Stillinger-Weber (force field) predicts that Hg3ZnSSe3 in R3m (remark: without LO-TO splitting) has a top zone-centre optical mode of 389 cm^-1.
DFT-PBE predicts that Pb2OF5 in C2/m has an average electron effective mass of 0.49 m0.
DFT-PBE gives Mo2SSe3 in P-3m1 (P-3m1 order with 20% unlike pairs) (remark: doubtful: it includes the strain energy of another functional's geometry) a formation energy of -0.71 eV/atom.
RPBE predicts that HfGeN2 in P4/mmm has a density of states within about 0.4 eV of the Fermi energy of 0.280 states/eV per atom.